Simulation summary

Crystal	System	Theory	d$_{min}$(O-Al) [angstrom]	d$_{min}$(O-Ru) [angstrom]	Bader-analysis charge state of the oxygen solute (negative = electrons gained) [e]	Solute-induced expansion normal to the boundary (relative to the clean boundary) [angstrom]
RuAl (CsCl structure) Σ3 (111)[1$\bar{1}$0] STGB containing interstitial O	solute coverage of 3.24 nm⁻²	r2SCAN	1.88	2.28	-1.56	0.04